W₂MoTaN₄ in #156 by GGA-PBE => theoretical bandgap 0.00 eV
Pb₈Se₅S₃, 2D sheet by HSE => theoretical bandgap 2.64 eV
TiSn₃O₈ in #156 by HSEsol => theoretical bandgap 4.13 eV
Pd₃Li in #221, (111) face, t_film = 4.5 Å by GGA-PBE => theoretical bandgap 0.00 eV